Simulation summary

Q: What does r²SCAN+rVV10 give for ordered Ba0.5Sr1.5Pt [C2/m]?
A: The average Ba Bader charge is 0.97 e, the average Sr Bader charge is 0.99 e and the average Pt Bader charge is -1.97 e.

Q: What does DFT (r2SCAN) give for Al4PdRh5 [P4/mmm]?
A: The average Rh Bader charge is -1.68 e, the average Pd Bader charge is -0.11 e and the average Al Bader charge is 2.12 e.

Q: What does r²SCAN+rVV10 give for C23H12OS2 [C2]?
A: The average C Bader charge is -0.01 e, the average H Bader charge is 0.08 e, the average O Bader charge is -1.18 e and the average S Bader charge is 0.25 e.

Q: What does DFT (r2SCAN) give for CuNaK2F6 elpasolite?
A: The average K Bader charge is 0.90 e, the average Na Bader charge is 0.90 e, the average Cu Bader charge is 1.75 e and the average F Bader charge is -0.74 e.

Task: estimate the DFT (r2SCAN) result for Al5CuSe8 [P-42m].
Answer: average Cu Bader charge 0.41 e, average Al Bader charge 2.21 e and average Se Bader charge -1.43 e

Task: estimate the DFT (r2SCAN) result for Hg3O6S [P3_1].
Answer: average Hg Bader charge 1.13 e, average S Bader charge 4.04 e and average O Bader charge -1.24 e

Q: What does r²SCAN+rVV10 give for C12H13ClO [Cc]?
A: The average C Bader charge is 0.08 e, the average H Bader charge is 0.04 e, the average O Bader charge is -1.16 e and the average Cl Bader charge is -0.26 e.

Q: What does DFT (r2SCAN) give for AlYbO3 perovskite?
A: The average Yb Bader charge is 2.16 e, the average Al Bader charge is 2.59 e and the average O Bader charge is -1.58 e.

Q: What does DFT (r2SCAN) give for Ga2Ag15Ba2 [R-3m]?
A: The average Ba Bader charge is 1.31 e, the average Ag Bader charge is -0.18 e and the average Ga Bader charge is 0.02 e.

Q: What does DFT (r2SCAN) give for GaRuCa4 [C2/c]?
A: The average Ca Bader charge is 1.19 e, the average Ru Bader charge is -2.00 e and the average Ga Bader charge is -2.78 e.

Q: What does DFT (r2SCAN) give for NH4AgCl3 [P-4m2]?
A: The average Ag Bader charge is 0.84 e, the average N Bader charge is -1.13 e, the average H Bader charge is 0.50 e and the average Cl Bader charge is -0.56 e.

Q: What does DFT (r2SCAN) give for Zn3Au4Zr2 [C2/m]?
A: The average Zr Bader charge is 1.75 e, the average Au Bader charge is -1.05 e and the average Zn Bader charge is 0.23 e.